Simulation summary

GGA-PBEsol predicts that TiIrCoIn intermetallic [F-43m] has an average volume per atom of 14.7 Å³ per atom.
HISS predicts that CaZr2Ru2 intermetallic [I4/mmm] has a density of states within about 0.2 eV of the Fermi energy of 0.444 states/eV per atom.